Computed values

Within r²SCAN+U, trigonal CaMn(SO$_4$)$_2$ in P-3m1 is found to have a bulk elastic modulus of 80 GPa.
Within r²SCAN, TiTa4B6 in Cmmm is found to have a ρλ figure of merit along the worst transport axis of 19.6 ×10⁻¹⁶ Ω m².
triclinic BaLaNiNbO$_6$ in P1 was studied in r²SCAN+U, where its antiferromagnetic transition temperature equals 21 K, its mean-field estimate of the ordering temperature equals 27 K, its paramagnetic Curie–Weiss temperature equals -29 K, its magnon energy bandwidth equals 7.5 meV, its max. magnon speed equals 5.5 km s⁻¹ and its smallest spin wave velocity equals 4.1 km s⁻¹.
monoclinic RbCrSnS$_4$ in Pm was studied in HSE06, where its calculated electronic band gap equals 2.0 eV.